Calculated properties

crystal; symmetry; case; method; remark; work function φ [eV]
GeSbTe3; No. 160; free-standing 2D crystal, number of layers: 3; LDA; doubtful; 4.98
AlGaZn2Zr2; -; film with its surfaces parallel to the (11-20) planes, thickness ≈ 8 Å; MS0; -; 4.40
TiPd; -; (010) film, about 11 Å thick (on the ordered crystal's own axes), with Pt for the outermost Pd; r2SCAN; -; 4.13
CoNbGe2; P4/nmm; (100) surface, 9.2 Å film; vdW-DF3-opt2; -; 4.69
Ba2Ag; -; (100) film, about 12 Å thick, with Zn for the outermost Ag; AM05; -; 1.10
(110)-oriented In5S7 surface; No. 12; 10.8 Å thick film; HSE06; -; 5.56
(100)-oriented TaZrSi surface; No. 129; 5.7 Å thick film; PBEsol; -; 4.02
(001)-oriented Pd2Mo3N surface; No. 213; 6.8 Å thick film; HSE03; -; 4.31
(110)-oriented RuNb3 surface; No. 63; 10.4 Å thick film; PBEsol; -; 3.74
Y2ZrIr3; P63/mmc; (10-10) surface, 4.9 Å film; HSEsol; -; 3.23
TiMnSb; Pnma; (010) surface, 3.8 Å film; PBEsol; doubtful; 4.24
Ba2RhNi; R3m; (11-20) surface, 4.2 Å film; BEEF-vdW; -; 2.69
(100)-oriented GaAu4Hf surface; No. 65; 7.3 Å thick film; r2SCAN; -; 4.77
(100)-oriented Ag2Pd5Sc surface; No. 139; 6.0 Å thick film; PBEsol; -; 4.57
Sc3NiZn2; Cmmm; (010) surface, 13.7 Å film; r2SCAN; -; 3.93
Ni3IrSe8; -; free-standing 2D crystal; HISS; -; 5.96
(110)-oriented NaO3 surface; No. 44; 13.4 Å thick film; PBEsol+D3(BJ); -; 4.44
(100)-oriented Fe2BaSe4 surface; No. 87; 7.7 Å thick film; r2SCAN; -; 5.36
Sr2ZnGeN; P21/m; (010) surface, 9.4 Å film; optB88-vdW; -; 3.38
Zr2NbAu; P4/mmm; (110) surface, 4.8 Å film; HSE06; -; 3.99
(11-20)-oriented RuB surface; No. 187; 9.9 Å thick film; WC; -; 4.48
(110)-oriented SnCoRhTi surface; No. 216; 4.4 Å thick film; PBEsol; not the ground state; 4.18
(110)-oriented Co2TiSc surface; No. 225; 4.3 Å thick film; optPBE-vdW; -; 3.77
(110)-oriented MnTi2Zr surface; No. 123; 8.5 Å thick film; HSE06; -; 4.01